Computed values

crystal, symmetry, case, method, displacement of the Pd atom from the lattice site (charge -4) [Å]
alpha-quartz SiO2, P3221, substitutional palladium impurity at the silicon site, DD-RSH-CAM, 1.31